We ran HSE06 on a (0 0 1) slab of AgAl (#227) (t_film = 8.0 Å) (remark: doubtful: it includes the strain energy of another functional's geometry) and found that its surface energy per unit area is 1.03 J m⁻².

When a (1 0 1) slab of Ta2Rh2In (#139) (t_film = 9.3 Å) is calculated with r2SCAN, the surface energy per unit area is 2.34 J m⁻².